adsorbed iridium cluster of 3 atoms on graphene, minimum-energy configuration found, non-reacted with the surface; r2SCAN+rVV10 (remark: this method missed its lab check); binding energy per atom against isolated adatoms (positive if bound): 2.19 eV; energy to detach one atom as an isolated adatom: 3.38 eV; energy per atom relative to the bulk metal: 4.21 eV; binding energy per atom against free atoms (positive if bound): 3.36 eV
pair of neutral He and Cr atoms in vacuum, lowest electronic state found, relative to the separated-atom limit; scalar-relativistic r2SCAN (remark: not checked against measurements); interaction energy (1.2 Å apart): 5.565 eV; interaction energy (1.3 Å apart): 3.624 eV; interaction energy (1.4 Å apart): 2.399 eV; interaction energy (1.5 Å apart): 1.629 eV; interaction energy (1.6 Å apart): 1.141 eV; interaction energy (1.8 Å apart): 0.620 eV